Compound	System	Theory	Remark	Result
polar Pca2₁ HfO₂ containing Cr on 18.8% of cation sites together with compensating O-site vacancies on 4.69% of O sites	stress-free, one quasi-random Hf26Cr6O61 cell	r2SCAN+rVV10	-	volume per cation site 32.47 Å³; mean polar displacement of the anions from their fluorite sites 0.205 Å; net spin moment of the cell (from a start with parallel spins) 18 μB
polar orthorhombic (Pca21) HfO2 with Ti on 3.12% of the cation sites	stress-free, one quasi-random Hf31TiO64 cell, uniform polarization reversal through the tetragonal structure	r2SCAN+rVV10	-	volume per cation site (at the transition state) 33.09 Å³; computed band gap (at the transition state) 3.8 eV
wurtzite-type ZnO with magnesium on 50% of the cation sites, filling adjoining basal planes sequentially	stress-free, Zn24Mg24O48 cell, uniform polarization reversal through the layered hexagonal structure	r2SCAN+rVV10	-	volume per cation site (at the transition state) 22.71 Å³; c/a ratio (at the transition state) 1.367; computed band gap (at the transition state) 2.3 eV
wurtzite GaN alloyed with Mg and Ge at 16.7% and 16.7% of the cation sites, respectively	stress-free, one quasi-random Ga32Mg8Ge8N48 cell	r2SCAN+rVV10	-	volume per cation site 22.94 Å³; c/a ratio 1.621; mean internal parameter u 0.3778
t-ZrO₂ (space group P42/nmc) co-doped with 6.25% Gd and 6.25% Ga on cation sites plus 3.12% compensating V_O per O site	stress-free, one quasi-random Zr28Gd2Ga2O62 cell	r2SCAN+rVV10	-	volume per cation site 33.57 Å³
t-HfO₂ (space group P42/nmc) co-doped with 6.25% La and 6.25% Sc on cation sites plus 3.12% compensating V_O per O site	stress-free, one quasi-random Hf28La2Sc2O62 cell	r2SCAN+rVV10	the tetragonal cell is distorted, and is tetragonal only on average	volume per cation site 33.39 Å³
polar o-ZrO₂ with 6.25% of the cations replaced by Ge	(001) film at 0% biaxial strain, one quasi-random Zr30Ge2O64 cell	r2SCAN+rVV10	-	volume per cation site 33.84 Å³; mean polar displacement of the anions from their fluorite sites 0.233 Å; mean in-plane stress (positive if tensile) 0.0 GPa
wurtzite GaN alloyed with Mg and Ti at 8.33% and 8.33% of the cation sites, respectively	(0001) film at +2% biaxial strain, one quasi-random Ga40Mg4Ti4N48 cell	r2SCAN+rVV10	-	volume per cation site 23.63 Å³; c/a ratio 1.563; mean internal parameter u 0.3847; mean in-plane stress (positive if tensile) 7.5 GPa
polar orthorhombic (Pca21) Hf0.5Zr0.5O2 with Mg on 3.12% of the cation sites and compensating vacancies on 1.56% of the O sites	(001) film at +2% biaxial strain, one quasi-random Zr16Hf15MgO63 cell, lowest unconstrained path found for polarization reversal in 32 formula units	r2SCAN+rVV10	-	volume per cation site (at the transition state) 34.59 Å³; computed band gap (at the transition state) 4.1 eV
polar Pca2₁ Hf₀.₅Zr₀.₅O₂ containing Al on 6.25% of cation sites together with compensating O-site vacancies on 1.56% of O sites	(001) film at -2% biaxial strain, one quasi-random Hf15Zr15Al2O63 cell, lowest unconstrained path found for polarization reversal in 32 formula units	r2SCAN+rVV10	-	volume per cation site (at the transition state) 32.35 Å³; computed band gap (at the transition state) 4.0 eV
wurtzite GaN alloyed with Zn and Ti at 4.17% and 4.17% of the cation sites, respectively	stress-free, one quasi-random Ga44Zn2Ti2N48 cell, lowest unconstrained path found for polarization reversal in 48 formula units	r2SCAN+rVV10	-	volume per cation site (at the transition state) 23.28 Å³; c/a ratio (at the transition state) 1.641; computed band gap (at the transition state) 2.1 eV
cubic zinc-blende AlN with 4.17% of the cations substituted by Sc	stress-free, one quasi-random Al46Sc2N48 cell	r2SCAN+rVV10	-	volume per cation site 21.10 Å³